DFT results

compound & system & method & remark & transition level above valence band of monoclinic HfO2 (+1/0) [eV] & transition level above valence band of monoclinic HfO2 (0/-1) [eV] \\
\hline
interstitial H near the interface of monoclinic HfO2(001) on amorphous SiO2 & 0.6 Å into the monoclinic HfO2 from interface 2, bonded to 1 O at charge +2, bonded to 1 Hf + 1 Si at charge -1 & TASK & one site in one model; a metastable level in HSE06; a lower state of another sort isn't counted; the H stays a proton, with its electrons on the stack's own atoms; its depth differs with its charge; the same calculation in HSE06 missed its lab check & 4.55 & 2.49 \\